First-principles data

Compound	Space group	Case	Functional	Remark	Result
Al7Sr2Zn	P-4m2	-	HSE	-	density of states N(E) averaged over approximately E_F ± 0.2 eV 0.193 states/eV per atom
La2PTe	P4/mmm	-	MS0	-	density of states N(E) averaged over approximately E_F ± 0.2 eV 0.367 states/eV per atom; Fermi-surface average of v_F 7.095 10⁵ m/s
CoNb2Ti	Imm2	at the lattice parameters of TiMo2Co	GGA-PBEsol	doubtful: the cells may be in different spin or electronic states, so their differences needn't come from the stated change	density of states N(E) averaged over approximately E_F ± 0.2 eV 1.124 states/eV per atom
Ti4IrAg	P4/mmm	at 2 GPa	r²SCAN	-	density of states N(E) averaged over approximately E_F ± 0.2 eV 0.490 states/eV per atom
NiSeTe	P3m1	-	r2SCAN+SOC	-	density of states N(E) averaged over approximately E_F ± 0.2 eV 0.458 states/eV per atom; Fermi-surface average of v_F 4.976 10⁵ m/s
MgAg2In	Fm-3m	-	HSE	-	density of states N(E) averaged over approximately E_F ± 0.2 eV 0.180 states/eV per atom; Fermi-surface average of v_F 16.22 10⁵ m/s
CCu2NV4	P-3m1	-	HSE	-	density of states N(E) averaged over approximately E_F ± 0.2 eV 0.571 states/eV per atom
AuCrZr2	Fm-3m	-	HSE12s	doubtful: a missing or small moment may come from starting with too little spin, or none	density of states N(E) averaged over approximately E_F ± 0.2 eV 1.012 states/eV per atom; Fermi-surface average of v_F 2.909 10⁵ m/s; Voigt–Reuss–Hill shear modulus 45.13 GPa; isotropic Young's modulus in the Voigt–Reuss–Hill (VRH) scheme 122.6 GPa; elastic constant C11 211.8 GPa; elastic constant C12 110.0 GPa